Computed values

According to OFR2, C$_{5}$HfNb$_{2}$Si$_{2}$ [R3m] (-4.5% (0001) biaxial strain) has a theoretical E$_{g}$ of 0.00 eV. According to HSE03, Al$_{2}$Ca$_{2}$Te$_{5}$ [P$\bar{3}$m1] has a theoretical E$_{g}$ of 0.89 eV. According to hybrid DFT (HSE06), Fe$_{7}$Re$_{6}$ [R$\bar{3}$m] has a theoretical E$_{g}$ of 0.00 eV. According to hybrid DFT (HSE06), ordered CdS$_{0.125}$Se$_{0.875}$ [P3m1] has a theoretical E$_{g}$ of 1.58 eV. At the hybrid DFT (HSE06) level, Na3NbS2Se2 [Cmm2] (on the lattice of Ag3NbS2Se2) shows a theoretical E$_{g}$ of 3.26 eV. At the hybrid DFT (HSE06) level, ordered In$_{0.25}$Al$_{0.75}$P [I4/mmm] shows a theoretical E$_{g}$ of 0.00 eV. At the hybrid DFT (HSE06) level, ordered Mg$_{0.25}$Cd$_{0.25}$Zn$_{0.5}$S [R3m] (+0.75% (0001) biaxial strain) shows a theoretical E$_{g}$ of 2.79 eV. At the hybrid DFT (HSE06) level, CrCuS$_{3}$Sr [P2$_{1}$/m] (↑↑↓↓ spin order) shows a theoretical E$_{g}$ of 1.72 eV. According to r²SCAN+rVV10, Hg4SnS4Te [R3m] has a theoretical E$_{g}$ of 0.00 eV. According to r²SCAN+rVV10, MgSnZn2O4 [Pmm2] has a theoretical E$_{g}$ of 1.52 eV. At the rev-vdW-DF2 level, Br$_{2}$SSn$_{2}$ [R$\bar{3}$m] shows a theoretical E$_{g}$ of 0.78 eV. According to hybrid DFT (HSE06), SrGa2O4 [Pnma] has a theoretical E$_{g}$ of 4.64 eV. Measurements on SrGa2O4 (phase not stated) find an optical gap of 4.7 eV (optical absorption). According to evGW@r²SCAN, rutile O$_{2}$Sn [P4$_{2}$/mnm] (shear strain of +1.5% between the [110] and [001] directions) has a theoretical E$_{g}$ of 3.61 eV. As measured, O2Sn (P42/mnm) has a band gap of 3.5 eV (n-type electrode). According to DD-r²SCANH, CaMgZn2Se4 [Pm] (remark: doubtful: a label or description may not fit the structure that was computed) has a theoretical E$_{g}$ of 2.82 eV. According to r²SCAN+rVV10, ordered SnS$_{0.75}$Te$_{0.25}$ [Cmmm] (P = 4 GPa) has a theoretical E$_{g}$ of 0.00 eV. At the DFT-PBEsol level, Mg2PbHg4Te7 [R3m] (remark: doubtful: the gap is so narrow that the bands may be crossed or inverted) shows a theoretical E$_{g}$ of 0.03 eV. At the DFT-PBEsol level, MgZrF6 [P4/mmm] (+2.4% biaxial strain in the (001) plane) shows a theoretical E$_{g}$ of 0.00 eV. At the HSE06+D3(BJ) level, BrClIY [P$\bar{1}$] ([010] axis strained uniaxially by -1%) shows a theoretical E$_{g}$ of 3.50 eV. At the SG4 level, AgNi$_{2}$Pd$_{6}$Sn$_{3}$ [C2/m] shows a theoretical E$_{g}$ of 0.00 eV. At the hybrid DFT (HSE06) level, Ag$_{3}$Cu$_{4}$Hf$_{4}$Pd [Fmm2] shows a theoretical E$_{g}$ of 0.00 eV. At the DFT (LDA) level, Ga$_{2}$NSb [P3m1] (P = 15 GPa) shows a theoretical E$_{g}$ of 0.00 eV. At the r²SCAN+D3(BJ)-ATM level, RhSn$_{4}$ [P3$_{1}$21] (P = 1.5 GPa) shows a theoretical E$_{g}$ of 0.00 eV. At the hybrid DFT (HSE06) level, Hf3Sn [Cmcm] shows a theoretical E$_{g}$ of 0.00 eV. According to HSE06+D3, β-acetonitrile (C$_{2}$H$_{3}$N) has a theoretical E$_{g}$ of 8.22 eV.